Within r2SCAN+U, Bi₂FeInO₆ [No. 146] is found to have a theoretical smallest valence-to-conduction band separation at the same k-point of 2.63 eV and a theoretical E_g (with SOC) of 2.51 eV.

Se₂Te [No. 4] was studied in GW (G₀W₀@r2SCAN), where its theoretical smallest valence-to-conduction band separation at the same k-point equals 1.69 eV, its QP renormalization factor Z_VBM equals 0.75, its spectral weight of the quasiparticle peak at the CBM equals 0.76, its theoretical E_g (with SOC) equals 1.32 eV and its theoretical smallest direct gap including spin–orbit coupling (SOC) equals 1.60 eV.

Within r2SCAN+U+rVV10, Ba₂Cl₆Fe [No. 14] is found to have a theoretical smallest valence-to-conduction band separation at the same k-point of 3.34 eV.

AgCl₄H₂Rb [No. 23] was studied in DFT-HSE06, where its theoretical smallest valence-to-conduction band separation at the same k-point equals 5.12 eV and its theoretical E_g (with SOC) equals 4.77 eV.